First-principles data

ZnCo₂Sc₃ (P4/mmm) was studied in PBEsol+DMFT, where its max. long-lived d moment (PM state) equals 0.229 μB, its maximum instantaneous local moment of a d shell equals 1.429 μB and its m*/m_band equals 1.352.
CrMo₂N (P6₃/mmc) was studied in PBEsol, where its computed energy band gap equals 0.0 eV.